{"formula": "triclinic Ni₂NbTe₂Se", "sg": "P-1", "case": "neutral Se antisite on the Nb site (SeNb), 36-atom cell, from the pure elements", "xc": "BEEF-vdW", "remark": "doubtful: it includes the strain energy of another functional's geometry", "E_form [eV]": 3.09}
{"formula": "InGa6AlN8", "sg": "P3m1", "case": "neutral N vacancy (site 7 of 8), 48-atom cell, from the pure elements", "xc": "r²SCAN+D4", "E_form [eV]": 4.31}
{"formula": "hexagonal InGdMg", "sg": "P-62m", "case": "neutral In vacancy (VIn) (next to 3 Gd and 6 Mg), 27-atom cell, from the pure elements", "xc": "PBEsol", "E_form [eV]": 2.24}
{"formula": "Ti2Pt2Se5Te3", "sg": "P3m1", "case": "neutral Se vacancy (site 1 of 5), 36-atom cell, from the pure elements", "xc": "PET-OMat-S (machine-learned potential)", "remark": "doubtful: it includes the strain energy of another functional's geometry", "E_form [eV]": 1.44}
{"formula": "rhombohedral Al₂Nb₂Ti₃", "sg": "R-3m", "case": "neutral Nb vacancy (VNb), 28-atom cell, from the pure elements", "xc": "PBEsol", "E_form [eV]": 2.15}
{"formula": "tetragonal ordered In₄.₅Ga₀.₅Sn", "sg": "P4/mmm", "case": "neutral Sn vacancy (VSn), 24-atom cell, from the pure elements", "xc": "SCAN+rVV10", "remark": "doubtful: it includes the strain energy of another functional's geometry", "E_form [eV]": 0.15}
{"formula": "cubic ZnSr₄", "sg": "Pm-3m", "case": "neutral Sr vacancy (VSr) (12-fold site), 35-atom cell, Sr-rich", "xc": "MACE-MPA-0 (machine-learned potential)", "E_form [eV]": 0.72}
{"formula": "monoclinic Ni₅PdFe₄Mn₂", "sg": "P2/m", "case": "neutral Ni vacancy (VNi) (next to 6 Fe, 2 Mn, 3 Ni and 1 Pd), 24-atom cell, from the pure elements", "xc": "PBEsol", "E_form [eV]": 2.30}
{"formula": "tetragonal ordered ScIn₀.₈Ga₀.₂", "sg": "P4/mmm", "case": "neutral In antisite on the Ga site (InGa), 40-atom cell, from the pure elements", "xc": "r²SCAN+SOC", "remark": "doubtful: it includes the strain energy of another functional's geometry", "E_form [eV]": 0.36}
{"formula": "Ti6NO", "sg": "R-3", "case": "neutral Ti vacancy, 32-atom cell, from the pure elements", "xc": "PBEsol", "E_form [eV]": 3.37}
{"formula": "rhombohedral GaIn₃S₃Se₃", "sg": "R3", "case": "neutral S vacancy (VS), 40-atom cell, from the pure elements", "xc": "r²SCAN", "E_form [eV]": 2.10}
{"formula": "monoclinic AlIn₂Sc₄N₇", "sg": "C2/m", "case": "neutral N vacancy (VN) (next to 2 Al, 2 In and 2 Sc), 42-atom cell, from the pure elements", "xc": "PET-MAD-S 1.6 (machine-learned potential)", "E_form [eV]": 2.31}
{"formula": "UCo2Si2", "sg": "Fmmm", "case": "neutral Co vacancy, 30-atom cell, from the pure elements", "xc": "LDA", "remark": "doubtful", "E_form [eV]": 1.39}
{"formula": "TiCrAl6", "sg": "P4/mmm", "case": "neutral Al vacancy (next to 8 Al and 4 Ti), 32-atom cell, from the pure elements", "xc": "PET-OMat-S (machine-learned potential)", "E_form [eV]": 1.79}
{"formula": "trigonal Hf₅S₃Se₅Te₂", "sg": "P3m1", "case": "neutral Se self-interstitial (Seᵢ), 45-atom cell, from the pure elements", "xc": "rVV10", "E_form [eV]": 1.63}
{"formula": "tetragonal Pt₃IrZr₂Si₄", "sg": "P-4m2", "case": "neutral Pt antisite on the Ir site (PtIr), 40-atom cell, from the pure elements", "xc": "r²SCAN+D3(BJ)", "E_form [eV]": 0.49}
{"formula": "cubic La₃Te₄", "sg": "I-43d", "case": "neutral Te vacancy (VTe), 28-atom cell, Te-rich", "xc": "SOGGA", "remark": "doubtful: it includes the strain energy of another functional's geometry", "E_form [eV]": 3.26}
{"formula": "tetragonal BiYO₂F₂", "sg": "P-4m2", "case": "neutral O self-interstitial (Oᵢ), 24-atom cell, from the pure elements", "xc": "HSE06", "E_form [eV]": 1.26}
{"formula": "tetragonal Au₁₂Pd₃Mg", "sg": "P4/mmm", "case": "neutral N in an interstitial position (Nᵢ), 32-atom cell, from the pure elements", "xc": "r²SCAN", "E_form [eV]": 2.79}
{"formula": "cubic AlNi₇", "sg": "Fm-3m", "case": "neutral Ni vacancy (VNi) (next to 12 Ni), 32-atom cell, Al-rich", "xc": "r²SCAN+rVV10", "remark": "doubtful: it includes the strain energy of another functional's geometry", "E_form [eV]": 1.67}
{"formula": "orthorhombic Nb₂TiGe₆", "sg": "C222", "case": "neutral Ge vacancy (VGe) (next to 5 Ge, 2 Nb and 3 Ti), 36-atom cell, from the pure elements", "xc": "LDA", "remark": "doubtful: it includes the strain energy of another functional's geometry", "E_form [eV]": 2.27}
{"formula": "BeHgS2", "sg": "R3m", "case": "neutral Hg interstitial, 28-atom cell, from the pure elements", "xc": "r²SCAN", "E_form [eV]": 2.61}
{"formula": "MoTlOI4", "sg": "P1", "case": "neutral I vacancy (site 2 of 2), 28-atom cell, from the pure elements", "xc": "LDA", "remark": "not the ground state; doubtful: it includes the strain energy of another functional's geometry", "E_form [eV]": 2.27}
{"formula": "Ir", "sg": "C2/m", "case": "neutral N interstitial, 27-atom cell, from the pure elements", "xc": "HSE06", "remark": "doubtful: it includes the strain energy of another functional's geometry", "E_form [eV]": 2.90}